DFT results

Within HSE06, SbTe₂F₆ (P-1, triclinic) is found to have a calculated energy gap of 1.18 eV.
Within r²SCAN, LiCr4N5 (I4/m) is found to have a maximum local moment m_max of 2.04 μ_B, a saturation magnetization of 0.00 T, an abs(P(EF)) of 0.00 % and an energetic preference for ferromagnetism over the lowest-lying alternative ordering of -71 meV per magnetic atom.
Within r2SCAN+U, CaV₂O₄ (Fddd, orthorhombic) is found to have a calculated smallest direct gap of 1.28 eV. In experiments on CaV2O4 (calcium ferrite type, Pnma), the optical gap is 0.07 eV (polycrystal, optical conductivity).
Within r²SCAN, Ni₁₂Zn₄B (Im-3m, cubic) is found to have a mass per unit volume of 8.82 g/cm3, an energy above the lowest-energy combination of other phases of 37 meV/atom, a crystal binding energy relative to isolated atoms of 4.12 eV/atom and a density of states at the Fermi energy of 0.82 per eV per atom.
Within r2SCAN+rVV10, CsNa₃In₄Te₈ (P4/mcc, tetragonal) is found to have a mass per unit volume of 5.33 g/cm3, an energy above the lowest-energy combination of other phases of 8 meV/atom and a crystal binding energy relative to isolated atoms of 2.94 eV/atom.
Within G₀W₀@r2SCAN (with r2SCAN's spin-orbit coupling added), Rb₂HgCd₂Te₄ (I222, orthorhombic) is found to have a calculated minimum direct band gap (G0W0+SOC) of 2.17 eV and a calculated energy difference between the lowest direct and fundamental quasiparticle gaps (G₀W₀ including spin–orbit coupling) of 0.00 eV.
Within r2SCAN+rVV10, Mg4Te3Se (I-42m) is found to have a magnetization M of 0.00 μB/atom.
Within r2SCAN+rVV10, CuBeGaSe₃ (10-2) (P2₁, monoclinic) is found to have a γ_surf of 0.54 J m-2.
Within HSE06, Be₂Sn₃Se₃S₃Cl₄ (P-1, triclinic) is found to have a calculated energy gap of 1.63 eV.
Ag₁₅CuTa₁₅NbO₄₈ (P1, triclinic) was studied in r²SCAN, where its minimum energy spacing between the highest and second-highest valence bands near the band edge equals 0.47 eV and its magnitude of the exchange splitting of the valence band edge equals 0.00 eV.
SnGe2O4 (P42/mbc) was studied in r²SCAN, where its atomic volume equals 15.1 Å^3/atom.
K₂CaSnO₄ (Pbcm, orthorhombic) was studied in G₀W₀@r2SCAN, where its quasi-particle gap from single-shot GW equals 5.19 eV.